First-principles data

We ran transition-state theory on HSE06-D3(BJ)//r2SCAN+rVV10 on the reaction O-H* + Hf(OtBu)4 → O-Hf(OtBu)3* + tBuOH (Hf(OtBu)4 = tetrakis(tert-butoxo)hafnium) on amorphous Al2O3 with 7.2 OH per nm² (2.22 nm² cell, gas at 10 Pa) (remark: r2SCAN+rVV10 missed its lab check on sticking probabilities; an approximate top, which may be no true saddle; one patch of a glass that a learned potential made; other bonds change too; the slab has a lower form) and found that its base-10 logarithm of the reverse rate coefficient in s⁻¹ at 250 °C is 10.5 and its base-10 logarithm of the reactive sticking coefficient, 250 °C is 0.0.

We ran transition-state theory on optB88-vdW//r2SCAN+rVV10 on the reaction [C6H5S]* + HfCl4 → Cl* + [C6H5S]HfCl3 at a full inhibitor layer of benzenethiol (bound by PhSH + OH* → C6H5S* + H2O; 4.2 per nm²), less one molecule per cell, on a-HfO₂ (6.7 OH/nm²) (1.19 nm² periodic slab, gas held at 10 Pa) (remark: not checked against measurements; from a constrained structure, not a true saddle; in the adsorbed product the ligand only bridges to the surface; one patch of a glass that a learned potential made; the products lie above the transition state; with estimated vibrations) and found that its base-10 logarithm of the reverse rate coefficient in s⁻¹ at 250 °C is 10.9.

We ran transition-state theory on optB88-vdW//r2SCAN+rVV10 on the reaction C5H7O2* + H2O → Hacac + OH* at a full inhibitor layer of acetylacetone (enol) (bound by Hacac → C5H7O2* + ½ H2; 3.3 per nm²) on bare molybdenum(110) (1.54 nm² periodic slab, gas held at 10 Pa) (remark: r2SCAN+rVV10 missed its lab check on layers' densities and losses; a higher saddle may lie on the way; the reference surface relaxed to a lower form; with estimated vibrations) and found that its base-10 logarithm of the reverse rate coefficient in s⁻¹ at 250 °C is 10.7 and its base-10 logarithm of the reactive sticking coefficient, 250 °C is -12.0.

When the reaction O-H* + Hf(NMe2)4 → O-Hf(NMe2)3* + HNMe2 (Hf(NMe2)4 = tetrakis(dimethylamido)hafnium) at a full inhibitor layer of acetic acid (bound by AcOH + OH* → C2H3O2* + H2O; 4.5 per nm²), less one molecule per cell, on hydroxylated m-ZrO₂(1̄11), bridging OH coverage 4.5 nm⁻² (1.33 nm² periodic slab, gas held at 10 Pa) is calculated with transition-state theory on optB88-vdW//r2SCAN+rVV10 (remark: not checked against measurements; from a constrained structure, not a true saddle; with estimated vibrations), the base-10 logarithm of the reverse rate coefficient in s⁻¹ at 250 °C is 11.2 and the base-10 logarithm of the reactive sticking coefficient, 250 °C is -0.3.